With PBEsol on rescaled r2SCAN geometries, we obtain for cleavage along a (111) plane doped with As at Si sites in Si [No. 227] (7.8 As atoms/nm² (1 per primitive in-plane cell), charge-neutral supercell, cleaved between atomic layers 2.36 Å apart) (remark: not checked against measurements; the guests' form in the crystal is probably only metastable) a change in relaxed cleavage energy per arsenic atom (energy of segregation from the crystal to the cleaved surface, negative means embrittlement) of -1.87 eV, a relative change in relaxed cleavage energy compared with the pristine crystal of -71.9 % and a Griffith work of fracture after relaxation (both fracture surfaces together) of 0.916 J/m^2.
With r2SCAN+rVV10, we obtain for one rhenium atom on an unsupported 1T-phase HfSe2 monolayer with one selenium vacancy on the upper side (remark: not checked against measurements) a crossing barrier from the upper face to the lower face, with the landed adatom as initial state of 1.20 eV and an E_a for penetration of the sheet from below, from the landing site of 1.51 eV.
With r2SCAN-D4/SMD//B3LYP-D4, we obtain for the aqueous cleavage of the Si-O bond of Si(OSi(OH)3)F2-OSi(OH)3 (a cluster model of SiO2) by HF2⁻ (3 further explicit waters, etchant at 1 mol/L, associative path) (remark: this method missed its lab check) a free energy of the pre-reaction complex with respect to the isolated reactants at 25 °C of -21.2 kJ/mol, an activation free energy from the separated reactants to the first transition state (Si–F bond formation) at 25 °C of 2.1 kJ/mol, a Gibbs energy change from the separated reactants to the first intermediate (adduct) at 25 °C of -14.5 kJ/mol, a Gibbs energy change from the separated reactants to transition state 2 (formation of the Si–F bond accompanied by hydrogen transfer) at 25 °C of 3.6 kJ/mol, a free energy of intermediate 2 (an adduct) with respect to the isolated reactants at 25 °C of -18.8 kJ/mol and a G_rel of the 3rd intermediate (adduct, T = 25 °C, zero at isolated reactants) of -24.9 kJ/mol.
With HSE06 hybrid DFT, we obtain for the yttrium–zirconium complex (Y_Hf–Zr_Hf) in baddeleyite-type HfO2 (charge 0, spin 1/2, about C1 symmetry, nucleus: O with 2 Hf at 2.14 to 2.16 Å and 1 Y at 2.37 Å, with the most spin) a ¹⁷O principal hyperfine coupling constant (smallest in magnitude) of 74.2 MHz, an oxygen-17 hyperfine interaction tensor eigenvalue with the middle absolute value of 74.7 MHz, a ¹⁷O principal hyperfine coupling constant (largest in magnitude) of -281 MHz and a core contribution to the ¹⁷O Fermi contact term of 100 MHz.
Calculations on a single Bi adatom at a close-packed step on vicinal Cu(100) with transition-state theory on RPBE with r2SCAN+rVV10's prefactor (remark: the same calculation in r2SCAN+rVV10 missed its lab check on barriers) yield a single-path rate of terrace migration by hopping at 25 °C of 5500 s⁻¹, a single-path rate of terrace migration by hopping at 100 °C of 280000 s⁻¹, a single-path rate of terrace migration by hopping at 250 °C of 2.5e+07 s⁻¹ and a single-path rate of terrace migration by hopping at 400 °C of 2.9e+08 s⁻¹.
Calculations on a recoiling Al atom in AlAs [F-43m] (bonded to 4 As, 144-atom cell at 0 K, kicked about 3° off [100], 53° from pointing at a bonded neighbour, on a line that passes 1.8 Å from the As atom 4.3 Å ahead) with r2SCAN molecular dynamics yield a greatest distance of the primary recoil atom from its original site for an initial kinetic energy of 20.6 eV of 4.86 Å, a greatest distance of the primary recoil atom from its original site for an initial kinetic energy of 22.6 eV of 5.76 Å and a greatest distance of the primary recoil atom from its original site for an initial kinetic energy of 24.8 eV of 5.83 Å.
Calculations on Zr on Sn's site in Zn2SnO4 [P4122] with r2SCAN meta-GGA yield a nearest-neighbour Zr–O distance, charge state 0 of 2.04 Å and a distance of the Zr atom from the lattice site, charge 0 of 0.09 Å.
With HSE06 (partly with r2SCAN force constants) + T-matrix and Boltzmann transport, we obtain for Rh on Zn's site in wurtzite ZnO [P63mc] (neutral, 3 unpaired electrons, 1e20 defects/cm³) (remark: the same calculation in r2SCAN missed its lab check; leaves out scattering by the defect's spin or reorientation; the longest shear waves are probably too slow) a ⟨τ_ph-def⁻¹⟩ at 0.5 THz of 0.033 ns⁻¹ and a ⟨τ_ph-def⁻¹⟩ at 1 THz of 0.55 ns⁻¹.
Calculations on a native aluminum interstitial (Al_i) in AlN (total spin moment of 1 μB in the 0 charge state and 0 μB in the -1 charge state, with a metastable structure in the 0 charge state) with HSE06 hybrid DFT (remark: such values missed their lab check) yield a Franck–Condon energy E_FC in final charge state 0, from the ground-state geometry of initial charge state -1 of 0.94 eV, a Huang–Rhys factor S for relaxation in charge state 0 from the geometry of charge state -1 of 33, a ħω_eff, charge state q = 0, along the 0/-1 configuration coordinate of 24 meV, a Franck–Condon energy E_FC in final charge state -1, from the ground-state geometry of initial charge state 0 of 0.89 eV, a Huang–Rhys factor S for relaxation in charge state -1 from the geometry of charge state 0 of 32 and a ħω_eff, charge state q = -1, along the 0/-1 configuration coordinate of 23 meV.
With B3LYP-D4/C-PCM with 12 explicit outer waters, we obtain for aqueous [Sn(C2H3O2)2(OH)2(H2O)2] (octahedral, singlet, ligand bound by 2 carboxyl O; ligand, in any protonation state: acetate) an average Sn–O(carboxyl) bond length of 2.133 Å, an average Sn–O distance to the hydroxo ligands of 2.026 Å, a ⟨r(Sn–OH2)⟩ of 2.125 Å, a count of donated hydrogen bonds to outer-sphere water of 4 and a H-bond count with outer waters (solute as acceptor) of 7.
Calculations on Co_i migration in cubic BAs (path: the lowest for long-range travel, charge +1) with r2SCAN meta-GGA (remark: not checked against measurements) yield a ΔP_min, lowest principal value of the transition-state elastic dipole tensor less the orientational average of the ground-state one (P > 0 for expansion) of -1.7 eV, an intermediate principal value of the saddle-point elastic dipole tensor relative to the orientation-averaged ground state (positive = expansive) of 3.9 eV and a max. principal value of the migration dipole tensor, transition state minus orientational average of the ground state (> 0 for expansion) of 8.0 eV.
With rev-vdW-DF2//r2SCAN+rVV10, we obtain for the ligand transfer F* + Zn(C2H5)2 → C2H5* + ZnF(C2H5), which hands C2H5 to a top Al atom (originally bonded to 2 O and 2 F) on (0001) surface of fluorinated α-Al2O3, 10.2 F atoms/nm² (surface area of 1.37 nm² per cell) (remark: not checked against measurements; the starting site has a lower form) a relative energy of the most stable bound configuration found, referenced to the separated reactants of -1.23 eV and a reaction energy from the most strongly bound state found to the separated products of 1.60 eV.
Calculations on a Ga atom (bonded to 4 O; 3.91 Å from the defect) at interstitial H (charge -1; as a hydroxyl; nearest metals Ga at 2.4 Å, Ga at 2.4 Å, In at 3.0 Å, In at 3.0 Å and Zn at 3.3 Å) in a-InGaZnO (In:Ga:Zn = 3:1:1) with LAK on r2SCAN geometries (remark: such values missed their lab check; a learned potential made the glass; metals trap two of the electrons, and in HSE06 such forms are almost never as stable as charge +1; includes a lasting rearrangement of the glass; the sign means little, as η is near 1) yield a ⁷¹Ga QCC (C_Q) of 12.3 MHz.
Calculations on the gas-phase dissociative electron attachment e⁻ + Ti(OMe)4(NHMe2) → Ti(OMe)3(NHMe2) + OCH3⁻ with B2GP-PLYP-D3(BJ)//ωB97X-D3(BJ) (remark: not checked against measurements) yield a thermochemical reaction threshold ΔE(0 K) of 2.53 eV.
With r2SCAN meta-GGA, we obtain for Pt at the Mo(110)/TiN(001) coincidence interface (one solute per 0.84 nm² of interface, lattice-matched at 12:10 surface cells with a 26.2° twist, mismatch strain of -1.9% and -4.1% taken up by TiN) (remark: not checked against measurements; an idealized interface, with no sites tried inside the TiN; the fracture surfaces are metastable) a surface segregation energy E_seg^surf relative to substitution in bulk Mo, solute on the Mo fracture surface (negative if bound) of -1.93 eV.
With r2SCAN+rVV10, we obtain for a free-standing (010) film of 6 cation layers cut from polar orthorhombic (Pca21) ZrO2 (polar axis c, at -1.5% biaxial strain, bare) (remark: not checked against measurements; it may have no barrier to the lower form; only metastable) a surface energy σ (mean of both faces, relative to the equally strained crystal) of 2.16 J/m^2, an E_rel (ref. bulk m-phase, P21/c, at zero strain) of 639.7 meV per cation, a ΔE above the lowest-energy configuration found for the same film of 131 meV per cation and an unsigned vacuum potential jump ΔV_vac between opposite faces of 0.00 eV.
Calculations on an extra Cl atom in amorphous Ir45Ta55 (in one cell, at the most stable site, with nearby atoms Ta 2.41, Ta 2.42, Ta 2.49, Ta 2.52, Ta 2.52, Ta 2.69 Å away) with r2SCAN meta-GGA (remark: a most stable site has a host atom moved to another place, and a lower one may have been missed; a learned potential made the glass) yield a Cl net atomic charge (Bader partitioning) of -0.99 e, an approximate partial atomic volume of chlorine of 14.7 Å³ and a largest displacement of any host atom (here Ir) of 3.29 Å.
With rev-vdW-DF2, we obtain for solid V2(OiPr)8 (molecular crystal, space group P-1, 1 formula unit per primitive cell) a volumetric mass density of 1.206 g/cc and a lowest optical phonon frequency at Γ of 28 cm^-1.
Calculations on an ordered monolayer of C6H6O (R-OH → RO* + ½ H2, R = phenyl) on bare Ag(111) (3.47 molecules per nm², 1 per cell) with rev-vdW-DF2 yield an average number of bonds between adsorbate and surface, N_b of 2 per molecule and an average length of the bonds between the molecule's oxygen and surface silver of 2.30 Å.
With r2SCAN meta-GGA, we obtain for an O atom (of a hydroxyl; neighbours In at 2.14 Å (which has 5 O), In at 2.37 Å (6 O), In at 2.43 Å (5 O); H at 0.986 Å; 0.99 Å from the defect) at interstitial H (charge +1; as a hydroxyl; nearest metals In at 2.5 Å, In at 2.6 Å, In at 2.8 Å, In at 2.9 Å and Ga at 3.1 Å) in amorphous In-Ga-Zn oxide (In:Ga:Zn = 2:3:1) (remark: such values missed their lab check; a learned potential made the glass) an oxygen-17 quadrupolar coupling C_Q of -4.82 MHz and an asymmetry parameter η of the electric field gradient tensor of 0.43.
With optB88-vdW//rev-vdW-DF2, we obtain for the reaction AlH(CH3)2* → AlH(CH3)* + CH3* on Al/Sc-terminated Al3Sc(111) precovered with 3.0 (Cp) per nm² (in-plane cell area 2.03 nm²) (remark: the same calculation in rev-vdW-DF2 missed its lab check on clean surfaces' barriers; the surface itself rearranges; may include a further rebuilding of the surface; the clean surface's cell may differ in width) a difference in gas-referenced transition-state energy between the covered and clean surfaces (covered − clean) of 0.53 eV.
With ωB97M-V//r2SCAN+rVV10, we obtain for the reaction Ga(SCH3)3* → Ga vacancy + Ga(SCH3)3(g) at a top Ga atom (originally bonded to 5 F) on GaF3(01-12) at its fivefold site (2.01 nm² cell) (remark: not checked against measurements; a state may be metastable) an E_des of the etch product of 3.61 eV.
Calculations on the sulfur–nitrogen complex (S_C–N_i) in 4H-SiC [No. 186] (4H polytype, charge -1, on the C site with 4 Si at 1.88 to 1.90 Å, atom: S with 4 Si at 2.08 to 2.28 Å and 1 N at 2.36 Å, part of the defect) with PBEsol ΔSCF on r2SCAN geometries (remark: such values missed their lab check, which had only other elements) yield a S 2p binding energy minus that of sulfur substituting for carbon in charge state +2 of -2.10 eV.
With rev-vdW-DF2, we obtain for the reaction Pt(CH3)3(Cp)* → Pt(CH3)3* + (Cp)* on Si-terminated PtSi(011) (axes b < a < c) precovered with 3.8 CH3 per nm² (in-plane cell area 1.58 nm²) (remark: this method missed its lab check on clean surfaces' barriers; the barrier may be too high, as the path starts above the reactants' lowest state; the saddle has no imaginary mode on a rigid slab; the clean surface's value is doubtful; it binds differently on the clean surface; further bonds break past the saddle) a difference in gas-referenced transition-state energy between the covered and clean surfaces (covered − clean) of -0.36 eV.
With RPBE on rescaled r2SCAN geometries, we obtain for a free-standing [100] NW (diameter 0.96 nm) of Mo3Si [No. 223] (Mo18Si6 per period, 24 atoms in total) (remark: not checked against measurements) an energy ΔE above the bulk crystalline phase (T = 0 K) of 1.031 eV atom⁻¹ and an excess energy per unit nominal surface area at 0 K of 2.66 J/m^2.
Calculations on diffusion of the pair of substitutional Mg and a vacancy on Ni sites in bulk MnP-type NiSi with DFT (PBEsol) (remark: not checked against measurements; a path might leave an antisite behind) yield an activation energy for migration of 2.28 eV.
With r2SCAN meta-GGA, we obtain for Fe_i migration in bixbyite Y2O3 (path: the lowest for long-range travel, charge +3) (remark: the supercell may bias an open shell's anisotropy; not checked against measurements) a migration energy E_m at ΔV/V_0 = -1.5% (hydrostatic) of 1.342 eV, a migration energy E_m at ΔV/V_0 = +1.5% (hydrostatic) of 1.405 eV, a lowest migration barrier over all orientations under -2% biaxial strain in the (001) plane of 1.262 eV, a lowest migration barrier over all orientations under +2% biaxial strain in the (001) plane of 1.315 eV, an E_m under [110] uniaxial stress at -1% strain (most favourable orientation) of 1.319 eV and an E_m under [110] uniaxial stress at +1% strain (most favourable orientation) of 1.344 eV.
Calculations on In-site-doped InSb (F-43m) with 4.5×10²⁰ Mg atoms per cm³ (3.12% of that sublattice) (non-SOC calculation, ordered array of charge-neutral dopants, undoped r2SCAN+rVV10 cell parameters) with LAK on r2SCAN geometries (remark: not checked against measurements) yield a M_rms·V_cell for dopant scattering of holes (q = 0.48 Å⁻¹, states 0.25 eV from E_v) of 20 eV Å³.
Calculations on an F atom (bonded to Si of the surface; F-surface Si 1.58 Å) of reacted CF4 (split into CF2 (on N) and 2 × F (on Si)) on bare (0001) β-Si3N4 (coverage = 0.67/nm2) with PBEsol ΔSCF on r2SCAN+rVV10 geometries (remark: its lab check passed, but had no case like this; the surface is metastable, as it has a lower form; other products may be lower) yield a F 1s BE (vs. E_vac of the adsorbate-free surface, one-point calibration to experiment) of 691.07 eV.
Calculations on a self-supporting film (orientation (0001), thickness 0.45 nm) of Re [No. 194] (2-layer slab at 300 K, current in the [11-20] direction) with RPBE on rescaled r2SCAN geometries (remark: not checked against measurements) yield a width-normalized ballistic conductance at ΔE_F = -0.2 eV of 7.13 G₀/nm, a width-normalized ballistic conductance at ΔE_F = -0.1 eV of 7.08 G₀/nm, a width-normalized ballistic conductance at ΔE_F = +0.1 eV of 8.68 G₀/nm and a width-normalized ballistic conductance at ΔE_F = +0.2 eV of 7.90 G₀/nm.
Calculations on the band of the torsion of CH3 bonded to N (mixed with the skeletal bend at Ga bonded to four N; motion of the slab's own bonds; one mode per cell) at the reacting site after the step SiMe3(NMe2) → SiMe3* + NMe2* on pristine GaN(10-10) (in-plane cell area of 1.0 nm²) with r2SCAN+rVV10 (remark: the product may have lower forms; less sure, as it couples to atoms that were held) yield a contribution of the assigned motion to the band of 44 %.
Calculations on Ag3Sn [No. 59] (D0a, axes ordered b < c < a, shear system (010)[001] with the remaining five stress components relaxed) with r2SCAN meta-GGA yield a length of the most stretched Ag–Sn bond at 10.5% shear strain of 3.244 Å, a length of the most stretched Ag–Sn bond at 12.2% shear strain of 3.306 Å and a length of the most stretched Ag–Sn bond at 14% shear strain of 3.381 Å.